Computed values

We ran optPBE-vdW on orthorhombic MoCo3 (Pmmn, #59) and found that its near-Fermi-level density of states (DOS, window half-width ≈ 0.2 eV) is 0.912 states/eV per atom, its near-E_F spin polarization is -8.18 % and its maximum spin magnetic moment on a single atom is 0.750 μB.
We ran HISS+SOC on rhombohedral BaPtGa2(11-20) surface (R-3m, #166) (t_film = 8.6 Å) and found that its near-Fermi-level density of states (DOS, window half-width ≈ 0.2 eV) is 0.645 states/eV per atom.
We ran vdW-DF3-opt1 on orthorhombic CaCuIn2 (Cmcm, #63) and found that its near-Fermi-level density of states (DOS, window half-width ≈ 0.2 eV) is 0.337 states/eV per atom.
When monoclinic MgHf2S4(001) surface (C2/m, #12) (t_film = 16.4 Å) is calculated with WC, the near-Fermi-level density of states (DOS, window half-width ≈ 0.2 eV) is 0.310 states/eV per atom.
When monoclinic La2Cu2O5(100) surface (C2/m, #12) (t_film = 18.3 Å) is calculated with r²SCAN, the near-Fermi-level density of states (DOS, window half-width ≈ 0.2 eV) is 0.264 states/eV per atom.
We ran HSEsol on monoclinic SrY4Se5(100) surface (C2/m, #12) (t_film = 11.8 Å) and found that its near-Fermi-level density of states (DOS, window half-width ≈ 0.2 eV) is 0.336 states/eV per atom.
We ran r²SCAN on orthorhombic Ni3Al(100) surface (Pmmn, #59) (t_film = 6.1 Å) and found that its near-Fermi-level density of states (DOS, window half-width ≈ 0.2 eV) is 1.419 states/eV per atom.
We ran optB88-vdW on tetragonal SrMg2Y(110) surface (P4/mmm, #123) (t_film = 11.1 Å) and found that its near-Fermi-level density of states (DOS, window half-width ≈ 0.2 eV) is 1.077 states/eV per atom.
We ran GGA-PBEsol on the (101) surface of Cr5Al (P4/mmm) (10.9 Å film) (remark: doubtful) and found that its near-Fermi-level density of states (DOS, window half-width ≈ 0.2 eV) is 0.803 states/eV per atom, its near-E_F spin polarization is 3.90 % and its maximum spin magnetic moment on a single atom is 2.356 μB.
We ran WC on the (110) surface of Mg5AgSn4 (P4/mmm) (7.0 Å film) (remark: doubtful) and found that its near-Fermi-level density of states (DOS, window half-width ≈ 0.2 eV) is 0.495 states/eV per atom.
When monoclinic Ba6IrO2(010) surface (C2/m, #12) (t_film = 8.7 Å) is calculated with GGA-PBEsol, the near-Fermi-level density of states (DOS, window half-width ≈ 0.2 eV) is 0.623 states/eV per atom.
We ran GGA-PBEsol on hexagonal Ta2MoN3(11-20) surface (P-6m2, #187) (t_film = 7.3 Å) and found that its near-Fermi-level density of states (DOS, window half-width ≈ 0.2 eV) is 0.430 states/eV per atom.
When tetragonal LaRu2GeSi (I4mm, #107) is calculated with GGA-PBEsol, the near-Fermi-level density of states (DOS, window half-width ≈ 0.2 eV) is 0.449 states/eV per atom.
When tetragonal Co5Si(101) surface (P4/mmm, #123) (t_film = 9.9 Å) is calculated with rVV10, the near-Fermi-level density of states (DOS, window half-width ≈ 0.2 eV) is 0.959 states/eV per atom, the near-E_F spin polarization is -53.63 % and the maximum spin magnetic moment on a single atom is 1.832 μB.
When tetragonal InGa2Sn(100) surface (P4/nmm, #129) (t_film = 7.4 Å) is calculated with GGA-PBEsol (remark: doubtful), the near-Fermi-level density of states (DOS, window half-width ≈ 0.2 eV) is 0.343 states/eV per atom.
We ran GGA-PBEsol on tetragonal BaMg(101) surface (P4/mmm, #123) (t_film = 12.1 Å) and found that its near-Fermi-level density of states (DOS, window half-width ≈ 0.2 eV) is 1.047 states/eV per atom.
When rhombohedral SrZrPI (R3m, #160) is calculated with r2SCAN+rVV10, the near-Fermi-level density of states (DOS, window half-width ≈ 0.2 eV) is 0.388 states/eV per atom and the mean magnitude of the group velocity on the Fermi surface is 1.584 10⁵ m/s.
When an ultrathin sheet of trigonal WMo2O8 (P-3m1, #164) (2-layer-thick film) is calculated with rev-vdW-DF2, the near-Fermi-level density of states (DOS, window half-width ≈ 0.2 eV) is 0.263 states/eV per atom.
We ran r2SCAN+rVV10 on Zr2Co2Cu (P4/mbm) and found that its near-Fermi-level density of states (DOS, window half-width ≈ 0.2 eV) is 0.982 states/eV per atom.
We ran HSE on rhombohedral Sr2P (R-3m, #166) and found that its near-Fermi-level density of states (DOS, window half-width ≈ 0.2 eV) is 0.382 states/eV per atom and its mean magnitude of the group velocity on the Fermi surface is 4.569 10⁵ m/s.
When tetragonal Ti4Nb3(110) surface (I4/mmm, #139) (t_film = 4.6 Å) is calculated with r2SCAN+D3(BJ), the near-Fermi-level density of states (DOS, window half-width ≈ 0.2 eV) is 1.350 states/eV per atom.
We ran r²SCAN on tetragonal WNi4(101) surface (I4/m, #87) (t_film = 9.0 Å) and found that its near-Fermi-level density of states (DOS, window half-width ≈ 0.2 eV) is 0.866 states/eV per atom.
When a thin (0001)-oriented layer of Pt2Cu (t ≈ 13 Å, outermost Pt atoms replaced with Au) is calculated with HSE12s, the near-Fermi-level density of states (DOS, window half-width ≈ 0.2 eV) is 0.299 states/eV per atom.
When the (001) surface of Zr6Zn5In (Immm) (19.6 Å film) is calculated with HSE, the near-Fermi-level density of states (DOS, window half-width ≈ 0.2 eV) is 0.567 states/eV per atom.